DFT results

Sr2CaMg6 in P6/mmm
functional: r²SCAN
states at the Fermi level per eV per atom of its element (Sr 4d): 1.43
states at the Fermi level per eV per atom of its element (Ca 3d): 0.88

TaRh4Pt7 in P-1
functional: r²SCAN
plasma frequency: 4.51 eV
rms Fermi velocity: 3.10 ×10⁵ m/s
resistivity times mean free path: 8.32 ×10⁻¹⁶ Ω m²
lowest plasma frequency: 3.78 eV
highest plasma frequency: 5.35 eV
resistivity times mean free path along best axis: 6.33 ×10⁻¹⁶ Ω m²

Cs3(B12H12)I in R-3m
functional: r²SCAN
gap slope with pressure: 114 meV/GPa
calculated gap slope with log volume: -1.47 eV
calculated least direct gap slope with log volume: -1.59 eV
hydrostatic bulk modulus: 12.9 GPa

Na2MgGeS4 in I-4
functional: r2SCAN shifted to the HSE06 gap
refractive index at long wavelengths: 2.01
electronic permittivity: 4.05
refractive index at 589 nm: 2.09
birefringence at long wavelengths: 0.038
birefringence at 589 nm: 0.038
Abbe number: 19

Sc5TiRh6 in Cmmm
functional: r²SCAN
colour CIELAB (L*): 71
colour CIELAB (a*): 6
colour CIELAB (b*): 10
colour CIELAB (C*): 11

Cu2HgSiTe3Se in Cm
functional: r2SCAN+rVV10
electron effective mass: 0.15 electron masses

Nb6Mo5Mn in Immm
functional: r²SCAN
elastic constant (C11): 282 GPa
elastic constant (C12): 111 GPa
elastic constant (C13): 175 GPa
elastic constant (C22): 342 GPa
elastic constant (C23): 117 GPa
elastic constant (C33): 299 GPa

ZrNbFe2 in Fm-3m
functional: r²SCAN
plasma frequency: 3.91 eV
rms Fermi velocity: 3.50 ×10⁵ m/s
resistivity times mean free path: 11.9 ×10⁻¹⁶ Ω m²

Ba2AgTe4 in P-4m2
functional: r2SCAN+rVV10
unscreened plasma energy of free electrons: 4.32 eV
least unscreened plasma energy over polarisations: 0.59 eV
lowest plasmon: 2.19 eV
width of clear window above plasmon: 0.17 eV
sunlight absorbed by an opaque piece: 49 %
daylight through a 10 nm film: 90 %

Mn2VSbO6 in P21/c
functional: r2SCAN+U
elastic constant (C44): 80.3 GPa
elastic constant (C55): 78.8 GPa
elastic constant (C66): 87.6 GPa
elastic constant (C15): -0.2 GPa
elastic constant (C25): -2.3 GPa
elastic constant (C35): 2.3 GPa

YCuSe2 in P2/m
functional: r²SCAN
formation energy: -1.4 eV per atom

Y2Ge in P-62m
functional: r²SCAN
remark: metallic, and in good metals electrons carry most of the heat
bulk over shear modulus: 1.57
longitudinal sound speed: 4.86 km/s
transverse sound speed: 2.86 km/s
mean sound speed: 3.17 km/s
Debye temperature: 319 K
minimum lattice thermal conductivity: 0.67 W/(m K)

Ba8Ga10O5(BO3)12 in P-1
functional: r²SCAN
electron density of states mass: 0.53 m_e
effective density of conduction states at 300 K: 9.8e+18 per cm³
distance to the next conduction band: 1.29 eV
hole mass: 24 m_e
hole density of states mass: 14 m_e
effective density of valence states at 300 K: 1.3e+21 per cm³

Ir3Te2Se4 in C2/m
functional: r²SCAN
elastic constant (C44): 60.6 GPa
elastic constant (C55): 77.0 GPa
elastic constant (C66): 57.2 GPa
elastic constant (C15): 11.3 GPa
elastic constant (C25): -6.3 GPa
elastic constant (C35): 21.3 GPa

C10H10Cl3MnN2O in P-1
functional: HSE
calculated least direct gap: 2.57 eV

Li2LaCeO2Se2 in P4mm
functional: r²SCAN
electrons per atom (filled shells, La 5d): 1.2
band centre from the valence band top (filled shells, La 5d): -4.85 eV
electrons per atom (filled shells, La 4f): 0.2
band centre from the valence band top (filled shells, La 4f): -4.05 eV
electrons per atom (filled shells, Ce 5d): 1.2
band centre from the valence band top (filled shells, Ce 5d): -4.84 eV